Calculated properties

With DFT (PBEsol), we obtain for Sc3GaN4 in C2/m (with the lattice vectors of Sc3InN4) a conduction-band effective mass of 0.35 mₑ.
With DFT (PBEsol), we obtain for BaPbTi2O6 in P4/mmm (on the lattice of BaPbHf2O6) (remark: doubtful) a conduction-band effective mass of 0.69 mₑ.
Calculations on MgSnZn2O4 in P-42m (ε = +1.6% along [001], all other strain components zero) with mBJ yield a conduction-band effective mass of 0.59 mₑ.
With DFT (PBE), we obtain for GaAl3O6 in R3 ((0001) biaxial strain, ε∥ = +2.4%, ε⊥ = 0) a conduction-band effective mass of 0.34 mₑ.
With DFT-LDA, we obtain for HfZrS2Se2 in P3m1 ((0001) biaxial strain, ε∥ = +2.4%, ε⊥ = 0) a conduction-band effective mass of 0.57 mₑ.
Calculations on YScIn2N4 in Fmmm (+3% uniaxial strain parallel to [010]) with DFT (PBE) yield a conduction-band effective mass of 0.18 mₑ.
Calculations on SnSiO4 in I4_1md (under biaxial strain of +1.2% in the (001) plane) with r2SCAN meta-GGA yield a conduction-band effective mass of 0.30 mₑ.
With DFT-LDA, we obtain for strontium hafnium oxide (SrHfO3) in R3m a conduction-band effective mass of 0.48 mₑ.
With r2SCAN meta-GGA, we obtain for magnesium germanium nitride (MgGeN2) in P3m1 a conduction-band effective mass of 0.14 mₑ.
With PW91, we obtain for zirconium(IV) silicate (ZrSiO4) in Cmmm (with the lattice vectors of ZrGeO4) a conduction-band effective mass of 0.51 mₑ.
Calculations on beta-zirconium nitride iodide ((0001) biaxial strain, ε∥ = -1.5%, ε⊥ = 0) with PBE+D3(BJ) yield a conduction-band effective mass of 0.86 mₑ.
Calculations on Ga3AlO6 in R3 ((0001) biaxial strain, ε∥ = +4.5%, ε⊥ = 0) with DFT (PBE) yield a conduction-band effective mass of 0.21 mₑ.
Calculations on Ta3NbO10 in Pm (10 GPa) with DFT (PBE) yield a conduction-band effective mass of 0.52 mₑ.
Calculations on HfZr3O8 in Pmm2 (+1.6% biaxial strain in the (100) plane) with DFT (PBEsol) yield a conduction-band effective mass of 0.82 mₑ.
With DFT-LDA, we obtain for SnSeS in P1 a conduction-band effective mass of 0.28 mₑ.
With PBE+D3(BJ), we obtain for WMoSSe3 in P3m1 (under biaxial strain of +3% in the (0001) plane) (remark: doubtful: the gap is so narrow that the bands may be inverted) a conduction-band effective mass of 0.66 mₑ.
With PBEsol+D3(BJ), we obtain for Cu2InGaO4 in P2/m (-2% uniaxial strain parallel to [100]) a conduction-band effective mass of 0.49 mₑ.
Calculations on Pb3Zr2TiO9 in Pm with DFT (PBE) yield a conduction-band effective mass of 0.34 mₑ.
With DFT (PBEsol), we obtain for NaHP2O6 in R32 a conduction-band effective mass of 0.30 mₑ.
Calculations on Mg2Zn3O5 in R3m with PBEsol+D3 yield a conduction-band effective mass of 0.23 mₑ.
With RPBE, we obtain for Bi2CrO6 in I-42m (remark: doubtful) a conduction-band effective mass of 1.46 mₑ.
Calculations on Ba2SrHf3O9 in Cmmm with DFT (PBEsol) yield a conduction-band effective mass of 0.46 mₑ.
With DFT (PBEsol), we obtain for Ba5OSe4 in I4/mmm a conduction-band effective mass of 0.46 mₑ.
With r2SCAN meta-GGA, we obtain for BT2 (BaTi2O5) in C2 ((100) biaxial strain, ε∥ = -3.6%, ε⊥ = 0) a conduction-band effective mass of 0.89 mₑ.